Compound, Space group, Case, Theory, Remark, Result
Ru2Pt, Immm, -, r2SCAN, -, density of states within about 0.2 eV of the Fermi energy 0.776 states/eV per atom; avg. Fermi velocity v_F 5.059 10⁵ m/s
hcp Fe, "P6_3/mmc, hexagonal", "(11-20) surface, 6.1 Å thick", PBEsol, doubtful, density of states within about 0.2 eV of the Fermi energy 2.177 states/eV per atom
Cu, -, "(0001) thin film, thickness: approx. 14 Å", PBEsol, -, density of states within about 0.2 eV of the Fermi energy 0.333 states/eV per atom
CuNi, -, "(001) thin film, slab thickness ca. 8 Å, Miller indices {311} referred to the underlying cubic lattice", PBEsol, -, density of states within about 0.2 eV of the Fermi energy 1.256 states/eV per atom
Li, Fm-3m, "(001) surface, 8.6 Å film", PBEsol, -, density of states within about 0.2 eV of the Fermi energy 0.537 states/eV per atom
Sr2CuO3, Immm, -, PBEsol, -, density of states within about 0.2 eV of the Fermi energy 0.117 states/eV per atom
beta-AgLi, "Pm-3m, cubic", -, r2SCAN+D3(BJ), -, density of states within about 0.2 eV of the Fermi energy 0.273 states/eV per atom
MoSi3C4, P3m1, -, PBE, -, density of states within about 0.2 eV of the Fermi energy 0.175 states/eV per atom; G_Hill 141.4 GPa; isotropic Young's modulus in the Voigt–Reuss–Hill (VRH) scheme 347.6 GPa; C11 431.6 GPa; C12 125.4 GPa; C13 79.96 GPa
FeNiSi2, "Pmn2_1, orthorhombic", "(010) surface, 15.9 Å thick", PBEsol, doubtful, density of states within about 0.2 eV of the Fermi energy 0.596 states/eV per atom
Ag3Sb, "Pmmn, orthorhombic", "(100) surface, 9.6 Å thick", PBEsol, -, density of states within about 0.2 eV of the Fermi energy 0.229 states/eV per atom
AgAu3Pd2, "C2/m, monoclinic", -, PBEsol+SOC, -, density of states within about 0.2 eV of the Fermi energy 0.361 states/eV per atom
Ir2NiSi6, "Immm, orthorhombic", "(100) surface, 5.9 Å thick", RPBE, -, density of states within about 0.2 eV of the Fermi energy 0.474 states/eV per atom
AgInSn, "P3m1, trigonal", "(11-20) surface, 5.0 Å thick", LDA, doubtful, density of states within about 0.2 eV of the Fermi energy 0.429 states/eV per atom
LaSe, -, "(110) thin film, ≈8 Å thick, La → Pb substitution at the outermost La sites", LDA, -, density of states within about 0.2 eV of the Fermi energy 0.587 states/eV per atom
Ag3CuSn2, "Immm, orthorhombic", "(010) surface, 6.3 Å thick", PBE, doubtful, density of states within about 0.2 eV of the Fermi energy 0.384 states/eV per atom
TiCoSi, Pnma, "(010) surface, 3.7 Å film", PBEsol, -, density of states within about 0.2 eV of the Fermi energy 0.862 states/eV per atom